Within r2SCAN+rVV10, interstitial Mo in 1T-HfS2 [P-3m1] (remark: this charge state isn't settled) is found to have a distance from the Mo atom to its nearest neighbour, S (charge +3) of 2.50 Å, a distance from the Mo atom to its nearest neighbour, S (charge +2) of 2.52 Å and a distance from the Mo atom to its nearest neighbour, S (charge 0) of 2.52 Å.